4H-silicon carbide, complex of S substituting for C and vanadium substituting for Si, 4H polytype, charge +2, spin 1/2, on the quasi-cubic site of C and the quasi-cubic site of Si, about Cs symmetry, nucleus: C with 3 Si at 1.87 to 1.92 Å and 1 V at 1.88 Å, 1.88 Å from the atom with the most spin by HSE06 hybrid DFT → ¹³C hyperfine A-tensor eigenvalue closest to zero -15.9 MHz, intermediate-magnitude principal value of the ¹³C hyperfine tensor -16.1 MHz, ¹³C hyperfine principal value Azz (largest in magnitude) -23.5 MHz, core-polarization contribution to the ¹³C isotropic hyperfine coupling constant 7.33 MHz
the reaction CH3CH(CH3)OH* → CH3CH(CH2)OH* + H* on Ru(0001) precovered with 9.8 O per nm², 1.02 nm² cell by rev-vdW-DF2 (remark: this method missed its lab check on clean surfaces' barriers; the barrier may be too high, as the path starts above the reactants' lowest state; any barrier to entering the layer is left out) → apparent activation energy relative to the gas-phase reactant -0.24 eV
Al (aluminum) (Fm-3m), randomly distributed Ir_Al substitutional defects, defect-to-lattice-site ratio 2.9:100 by DFT (PBEsol) → Fermi-level DOS per atom 0.39 states/(eV atom)
MgZnO2 (Pmc21) with Ce replacing 12.5% of the Mg atoms, i.e. 2.6×10²¹ Ce atoms per cm³, ordered alloy, periodic array of neutral dopants, at the undoped r2SCAN lattice, site symmetry m by r2SCAN meta-GGA (remark: not checked against measurements) → ⟨dNN⟩ around Ce 2.239 Å, shortest nearest-neighbour bond length at the cerium atom 2.228 Å, maximum nearest-neighbor (NN) distance d_max of Ce 2.269 Å, displacement of the Ce atom from its ideal lattice site 0.08 Å, magnetic moment per dopant atom 1.08 μB, mean NN distance dNN of the replaced atom (undoped host) 1.964 Å
Al4Sb3As (P-43m), Pt substituting for Al (PtAl), atomically ordered alloy by DD-RSH-CAM → ZPL energy for hole capture by the -1 charge state 0.76 eV, lattice relaxation energy for hole capture by the -1 charge state 0.15 eV, average vibrational quantum for hole capture by a center of charge -1 24 meV, lower limit of the Huang-Rhys parameter for hole capture at q = -1 6.3, classical barrier ΔEb for non-radiative hole capture in the -1 charge state 0.60 eV, free-to-bound emission peak (radiative hole capture, initial q = -1) 0.60 eV
amorphous In-Ga-O with In:Ga = 2:1, In atom (bonded to 5 O; 3.82 Å from the defect) at an O vacancy holding one H (charge +1; as H on metal; the missing O was bonded to 2 In and 1 Ga; nearest metals Ga at 1.9 Å, In at 2.1 Å, In at 2.2 Å, In at 3.4 Å and In at 3.6 Å) by LAK on r²SCAN geometries (remark: such values missed their lab check, which had only other elements; a learned potential made the glass; the sign means little, as η is near 1) → ¹¹⁵In quadrupolar coupling constant C_Q 352 MHz
Si(SiH3)(OH)2-SiH3 + ClO⁻ reaction in water (Si–Si bond oxidation, silicon cluster model), concerted oxidation with 3 additional explicit waters, etchant concentration 1 mol L⁻¹ by ωB97M-V/C-PCM//B3LYP-D4 (remark: this method missed its lab check) → free energy of the pre-reaction complex with respect to the isolated reactants at 25 °C 6.7 kJ/mol, Gibbs energy of the transition state relative to the separated reactants (2 Si-O bonds form, Si-Si breaks and O-Cl breaks, 25 °C) 37.3 kJ/mol, Gibbs free energy change from the separated reactants to the product complex at 25 °C -529.5 kJ/mol
gas-phase dissociative ionization e⁻ + Mg(tBu)2 → Mg(tBu) + tBu⁺ + 2 e⁻ by ωB97M-V//ωB97X-D3(BJ) (remark: not checked against measurements) → Eth (thermochemical, 0 K) 8.58 eV
α-AlF3(01-12) plus one AlF3 unit, reaction Al(N2H4)* + N2H4(g) → Al(N2H4)2* at the added Al atom (originally bonded to 5 F), A = 1.92 nm² per surface cell by rev-vdW-DF2//r²SCAN+rVV10 (remark: not checked against measurements; a state may be metastable) → reaction energy of the ligand's uptake -1.80 eV
Al3InAs4 (P-43m), H interstitial (H_{i}), atomically ordered alloy by DD-RSH-CAM (remark: a lower state may be missing; this method missed its lab check) → maximum stable charge state, q_max 1 e, minimum stable charge q_min -1 e
HfZrO4 (HZO) (Pc), complex of Al substituting for Hf and W substituting for Hf (AlHf–WHf), polar orthorhombic phase, Hf and Zr in alternate (001) planes, charge -1, spin 1, about C1 symmetry, nucleus: Zr with 7 O at 2.02 to 2.34 Å, 3.41 Å from the atom with the most spin by HSE06 hybrid DFT (remark: hardly checked against measurements for such a metal; the isotropic part is numerically unsure by about 3 MHz; the isotropic part lacks core polarization) → a_iso(⁹¹Zr) -5.30 MHz
Cs single atom on a free-standing 1H-WSe2 monolayer with a single O-for-Se substitution in the top Se layer by RPBE on r²SCAN+rVV10 geometries (remark: not checked against measurements) → through-sheet diffusion barrier from above, starting at the landing site 11.10 eV, penetration barrier from below, relative to the landing site 10.69 eV
gaseous Si(NCO)2, name: bis(isocyanato)silicon by binary-encounter-Bethe (BEB) theory on G0W0 levels//ωB97X-D3(BJ) (remark: this method missed its lab check) → σ_max (total electron-impact ionization) 12.1 Å²
gaseous TiCl3(hfac), name: trichloro(hexafluoroacetylacetonato)titanium by binary-encounter-Bethe (BEB) theory on G0W0 levels//ωB97X-D3(BJ) (remark: not checked against measurements) → total electron-impact ionization cross section at 100 eV 30.3 Å², total electron-impact ionization cross section at 200 eV 25.9 Å², total electron-impact ionization cross section at 500 eV 16.2 Å², total electron-impact ionization cross section at 1000 eV 10.1 Å²
gas-phase oxidative addition of N2H4 to Pt(CH3)2(CO)2 to form Pt(CH3)2(NH2)2(CO)2 by ωB97X-D3(BJ) → change in entropy from reactants to products at 298 K and 1 bar -167.1 J/(mol K), change in zero-point energy on reaction 0.6 kJ/mol
thermal ALD of Al3Ti on Al-terminated Al3Ti(110) from Ti(N(CH3)2)2Cl2, then AlH3(N(CH3)3), doses: 10 Pa for 2 s then 100 Pa for 10 s, with 5 s purges by a mean-field microkinetic model on r²SCAN+rVV10//rev-vdW-DF2 (worse than guessing on published processes) (remark: this model missed its lab check; growth from the precursor alone may be false; the model has no sink for the precursor's carbon, so any that stays limits growth; some by-products' volatility is assumed; saturation is unsure, as dense layers rebuild the surface; the cycles deposit an excess of the co-reactant's metal, with solid AlN favoured; the co-reactant alone keeps depositing its own metal; not yet steady) → net Al loading per cycle at T = 200 °C 9.2 atoms/nm², net Ti loading per cycle at T = 200 °C 0.00 atoms/nm²
RuO2 (P42/mnm), rutile-type structure, in tension along [110], other stresses relaxed by r2SCAN meta-GGA (remark: run without spin, though a magnetic state lies lower at the highest stress; past the first instability in r2SCAN) → lateral strain ε_lat parallel to [001] at 5% axial extension -1.8 %, lateral strain ε_lat parallel to [001] at 6.2% axial extension -2.3 %, lateral strain ε_lat parallel to [001] at 7.5% axial extension -2.8 %, lateral strain ε_lat parallel to [001] at 8.8% axial extension -3.8 %, lateral strain ε_lat parallel to [001] at 9.4% axial extension -4.8 %
alpha-aluminum oxide (R-3c), oxygen divacancy (VO–VO), total magnetic moment 1 μB for q = +1 and 0 μB for q = 0 by HSE06 hybrid DFT (remark: such barriers missed their lab check, and real ones can be far lower) → classical electron capture barrier at charge +1 from the configuration coordinate diagram 1.67 eV, electron capture barrier from Marcus theory (initial charge state +1) 1.46 eV, classical hole trapping barrier from configuration-coordinate potential energy curves, defect charge 0 before capture 2.11 eV, ΔEb for h⁺ capture (Marcus), initial charge state 0 2.10 eV
Ge at the coincidence interface of Ru(0001) with bcc Ta(110), 1 solute per 0.76 nm², 6:5 surface unit cell match, twist angle 19.5°, Ta strain 0.2% and -1.8% by DFT (PBEsol) (remark: not checked against measurements; an idealized interface, with no sites tried inside the Ta) → segregation energy at the most stable site, relative to a substitutional site in bulk Ru (negative = favorable segregation) -0.54 eV
a-InGaZnO (In:Ga:Zn = 3:2:1), O atom (bonded to 2 In, 1 Ga and 1 Zn at 1.83 to 2.37 Å), pristine, quenched model 8 by LAK on r²SCAN geometries (remark: such values missed their lab check; a learned potential made the glass) → ¹⁷O quadrupolar coupling constant C_Q 3.38 MHz
PtAl2 (Fm-3m), free-standing 0.83 nm thick (110) film, 4 atomic layers, 300 K, current along [001] by PBEsol on rescaled r²SCAN geometries (remark: not checked against measurements) → ballistic Landauer conductance per unit width at μ − EF = -0.2 eV 7.08 G₀/nm, ballistic Landauer conductance per unit width at μ − EF = -0.1 eV 7.38 G₀/nm, ballistic Landauer conductance per unit width at μ − EF = +0.1 eV 6.31 G₀/nm, ballistic Landauer conductance per unit width at μ − EF = +0.2 eV 7.22 G₀/nm
reaction SiH2Cl2* → SiHCl2* + H* on Si-terminated PtSi(011) (axes b < a < c) precovered with 3.8 CH2CHCH2 per nm², lateral cell area: 1.58 nm² by rev-vdW-DF2 → length of the breaking Si-H bond in the transition state 1.63 Å, modulus of the imaginary harmonic frequency of the transition structure on a rigid slab 92 cm^-1, net atomic Bader charges summed over the adsorbate in the transition state -0.02 e, E_ZPE(TS) − E_ZPE(IS) -0.04 eV
bare cubic TaN(100), distorted, Cl atom (bonded to Zr, and to Ta of the surface; one of 4 alike) of intact adsorbed ZrCl4, coverage 0.65 per nm² by r²SCAN ΔSCF on r²SCAN+rVV10 geometries (remark: its lab check passed, but had no case like this; the thin slab distorts; the surface is metastable, as it has a lower form; the slab is probably too thin, so it may be 0.4 eV off) → EB(Cl 2p3/2) (EF = 0, calibrated to one experimental line) 199.67 eV
amorphous ZrO2 film on amorphous Al2O3, O atom (bonded to 2 Al at 1.74 Å and 1 Zr at 2.50 Å; 1.7 Å from the defect's centre; 1.8 Å into the amorphous Al2O3 from the interface) at an O vacancy (charge +2; 3.0 Å into the amorphous Al2O3 from the interface) in a stack by r²SCAN ΔSCF on HSE06 geometries (remark: atoms' shifts narrowly missed their lab check; one small model of the interface; includes a wider rearrangement of the stack; includes this model's interface dipole) → O 1s CLS vs. mean BE inside defect-free a-ZrO2 0.92 eV